At the r2SCAN meta-GGA level, RbGaF3 (P-1) shows a lattice constant a of 4.590 Å, a lattice constant b of 6.681 Å, a lattice constant c of 6.708 Å, a density of 3.736 g/cm³, a mean distance to the nearest neighbour of 2.025 Å and a shortest distance between two atoms of 1.823 Å.
According to GGA-PBEsol, Li3Ba2NbN4 (C2/c) (remark: doubtful) has a mean electron mass of 1.05 m_e.
According to GGA-PBEsol, Pt substituting for Ni in ZrFeNi4 (F-43m) (1 in 16) has a density of states within about 0.4 eV of the Fermi level of 1.104 states/eV per atom, a spin polarisation near the Fermi level of -56.64 %, a net spin moment of the cell of 14.9 μB and a largest spin moment on one atom of 2.858 μB.
According to DFT-LDA, IrCo7Ni2(100) (C2/m) (18.7 Å film) (remark: doubtful: it includes the strain energy of another functional's geometry) has a surface energy of 3.56 J/m2.
At the r2SCAN meta-GGA level, GeBi3O7 (C2221) shows an energy of formation of -1.35 eV/atom.
At the GGA-PBEsol level, TaNb2W6Al3 (Immm) (remark: doubtful: the cell and its end members may not have kept one structure) shows an energy of mixing from TaW2Al and NbW2Al in the Fm-3m structure of -1.038 meV/atom.
According to HSE06 hybrid DFT, Ge2Si7C (R3m) (remark: doubtful: it includes the strain energy of another functional's geometry) has an energy of formation of 0.23 eV/atom.
According to BEEF-vdW, titanium-site sodium (NaTi) in Ti2Ag (I4/mmm) (1 in 18) (remark: doubtful: it includes the strain energy of another functional's geometry) has a substitution energy of 2.01 eV.